| Compound | System | Theory | E_vac − E_CBM [eV] |
|---|---|---|---|
| Ga2HgSe2 | (010)-cut slab, ~9 Å slab cut parallel to {11-20} of the hexagonal parent structure, with Te occupying the outermost Se sites | PBEsol | 4.22 |